{"formula": "O vacancy near the interface of monoclinic HfO₂ with its (001) face on amorphous SiO₂", "case": "at a depth of 2.0 Å in amorphous SiO₂ from interface 1", "xc": "HISS", "remark": "one site in one model; a metastable level in HSE06; the same calculation in HSE06 missed its lab check", "height of the +2/+1 charge-state transition level above the valence band maximum of monoclinic HfO₂ [eV]": 4.94}